When YMnNi$_2$As$_2$ (No. 164) is calculated with r2SCAN meta-GGA, the modulus of elasticity in shear is 50 GPa and the Young's modulus of elasticity is 131 GPa.